When tetragonal InPd5Hf4 (P4/mmm, no. 123) is calculated with DFT-PBEsol (remark: without LO-TO splitting), the highest zone-center phonon is 150 cm⁻¹. When tetragonal Al5NiCo4 (P4/mmm, no. 123) is calculated with DFT-HSE06, the formation energy is -0.50 eV per atom. When monoclinic Cu2Ag2Co3 (Cm, no. 8) (P = 5 GPa) is calculated with DFT-PBEsol, the longest distance from Cu to its first shell of neighbours is 3.415 Å and the change in volume is -3.046 %. When tetragonal SnPbIn2Rb2 (P4mm, no. 99) is calculated with r2SCAN+D3(BJ) (remark: doubtful), the reflectance at 589 nm is 36.88 % and the extinction coefficient at 589 nm is 1.656. When trigonal WGaAlO6 (P-31c, no. 163) is calculated with PET-OMat-S+D3(BJ) (machine-learned potential), the elastic constant C44 is 111.3 GPa, the Poisson's ratio (Hill average) is 0.274, the longitudinal speed of sound in a polycrystal is 7.017 km/s, the transverse speed of sound in a polycrystal is 3.915 km/s and the elastic Debye temperature is 599.7 K. We ran HSEsol on orthorhombic Cd3MgSe3Te (Amm2, no. 38) and found that its electron effective mass is 0.13 electron masses. We ran DFT-r2SCAN on tetragonal NiCo2Fe (P4/mmm, no. 123) and found that its volume is 11.0 Å³ per atom. We ran HISS on trigonal Rh2SrSe6 (P-31m, no. 162) and found that its volume is 23.1 Å³ per atom. When monoclinic KSbI4 (C2/m, no. 12) (under biaxial strain of -0.75% in the (100) plane) is calculated with rev-vdW-DF2, the calculated band gap is 1.50 eV. We ran DFT-r2SCAN on orthorhombic Al5CoPdSr (Imm2, no. 44) and found that its density of states within about 0.2 eV of the Fermi level is 0.453 states/eV per atom, its shear modulus (Hill average) is 46.29 GPa, its Young's modulus (Hill average) is 115.8 GPa, its Poisson's ratio (Hill average) is 0.251, its longitudinal speed of sound in a polycrystal is 5.609 km/s and its transverse speed of sound in a polycrystal is 3.234 km/s. We ran revTPSS on trigonal SnHf2S4Te2 (P3m1, no. 156) (under biaxial strain of -1.6% in the (0001) plane) and found that its density of states within about 0.2 eV of the Fermi level is 0.274 states/eV per atom. We ran DFT-r2SCAN on orthorhombic SnTi2PbO6 (Amm2, no. 38) (-0.5% uniaxial strain parallel to [100]) and found that its volume is 13.4 Å³ per atom. When monoclinic Al2Fe2La2C (C2/m, no. 12) is calculated with MACE-MPA-0 (machine-learned potential) (remark: doubtful: it relaxed to a cell whose proportions differ from the given one's by over 8%), the shear modulus (Hill average) is 25.81 GPa, the Young's modulus (Hill average) is 68.88 GPa, the Poisson's ratio (Hill average) is 0.334, the longitudinal speed of sound in a polycrystal is 4.215 km/s, the transverse speed of sound in a polycrystal is 2.102 km/s and the elastic Debye temperature is 265.5 K. When tetragonal ZnPd4Co (P4/mmm, no. 123) is calculated with DFT-r2SCAN (remark: doubtful: the cell isn't fully relaxed), the density of states within about 0.2 eV of the Fermi level is 0.653 states/eV per atom, the spin polarisation near the Fermi level is -55.96 %, the largest spin moment on one atom is 2.318 μB and the orbital moment of the most magnetic element is 0.092 μB. We ran TASK on tetragonal Al6CrMn (P4/mmm, no. 123) and found that its magnetic moment is 0.60 μB per atom. We ran PET-OMAD-S (machine-learned potential) on orthorhombic GeSb2S2Te2 (Imm2, no. 44) (remark: without LO-TO splitting) and found that its highest zone-center phonon is 294 cm⁻¹. We ran TPSS on rhombohedral WHfCSi (R3m, no. 160) (remark: doubtful: it includes the strain energy of another functional's geometry) and found that its formation energy is -0.35 eV per atom. When TiNi4Al5 (P4/mmm) (+2% biaxial strain in the (001) plane) is calculated with DFT-r2SCAN, the strain normal to the (001) plane is -2.071 %. When WPb3S4Se4 (R3m) is calculated with SCAN, the reflectance at 589 nm is 37.07 %, the refractive index at 589 nm is 3.391, the extinction coefficient at 589 nm is 1.508, the refractive index at 193 nm is 1.371 and the extinction coefficient at 193 nm is 1.917. When Cs4Au2AsSb (Amm2) is calculated with DFT-PBEsol, the electron effective mass is 0.44 electron masses. When monoclinic BiNdO2Te (P21/m, no. 11) is calculated with MACE-MPA-0 (machine-learned potential), the formation energy is -1.99 eV per atom. When orthorhombic AgNaSe (Cmme, no. 67) (using the NaAgS cell parameters) is calculated with DFT-r2SCAN, the hole mass (harmonic mean over directions) is 0.774 m_e. We ran r2SCAN+D3(BJ) on triclinic C6H18N8O6S2 (P-1, no. 2) (under biaxial strain of -1.2% in the (001) plane) (remark: doubtful: the cell isn't fully relaxed) and found that its electron effective mass is 2.14 electron masses. We ran DFT-r2SCAN on monoclinic Ge2Sb2Te3S2 (Cm, no. 8) (using the Sn2Sb2Te3S2 cell parameters) and found that its mean distance to the nearest neighbour is 2.624 Å and its mean distance from the Ge site to its 6 nearest neighbours is 3.047 Å.